Simulation summary

compound & symmetry & case & method & remark & result \\
\hline
InCa2 & Pnma, No. 62 & - & r²SCAN & - & density of electronic states g(E) within roughly 0.4 eV on either side of the Fermi level 0.697 states/eV per atom \\
GaNi6Si & P4/mmm, No. 123 & - & GGA-PBE & doubtful & density of electronic states g(E) within roughly 0.4 eV on either side of the Fermi level 0.723 states/eV per atom; electron spin polarization in an energy window around EF -20.26 % \\
AgO (silver(I,III) oxide) & P42/mmc, No. 131 & (101) facet, 5.6 Å slab & r2SCAN+D3(BJ) & - & work function Φ 5.8 eV \\
Zn3STe2 & I-4m2, No. 119 & - & GGA-PBE & - & lattice parameter along the a axis 4.204 Å; c-axis lattice parameter 17.66 Å; calculated density 5.145 g cm⁻³; average distance from each atom to its closest neighbor 2.536 Å; shortest interatomic distance 2.438 Å \\
AlTaTiC (11-20) surface & P-3m1, No. 164 & 6.2 Å slab & r²SCAN & - & surface energy per unit area 2.7 J m-2 \\
BaMg2N2 & - & (110) film, about 11 Å thick (on the ordered crystal's own axes), with Ca for the outermost Ba & r²SCAN & - & ionization potential 3.4 eV \\
ordered Sn0.5Ge0.5Te (010) surface & Cm, No. 8 & 8.6 Å slab & SevenNet-l3i5 (machine-learned potential) & - & surface energy per unit area 0.2 J m-2 \\
half-Heusler NiTiSi & - & rhodium at the nickel position, site fraction 1/8 & GGA-PBEsol & - & lattice parameter along the a axis 5.554 Å; mean dopant–neighbour distance over the 8 closest atoms 2.461 Å; ΔV_atom/V_atom 2.051 % \\